Calculations on an extra Ta atom in amorphous InGaZnO4 (charge +5, mean over cells' lowest sites) with r2SCAN (remark: this method missed its lab check; a learned potential made the glass) yield a separation of the tantalum atom from its closest neighbor of 1.90 angstrom.
Calculations on tantalum replacing silicon at the carbon-core 30° Shockley partial basal dislocation in SiC (P63mc, hexagonal) (4H polytype, Burgers vector 1/3⟨1-100⟩, line along ⟨11-20⟩, glide plane (0001), core structure: glide set, with its core atoms paired along the line, one defect per 12.3 Å of line) with r2SCAN yield a dNN(Ta) at the dislocation core, q = +1 of 1.98 angstrom, a q_Löwdin(Ta) at the dislocation core, defect charge q = +1 of 1.27 e, a distance of the lowest-energy site from the dislocation core centre, charge state +1 of 2.7 angstrom and an excess Voronoi cell volume in the defect-free core at its preferred segregation site (charge state +1) of 4.2 %.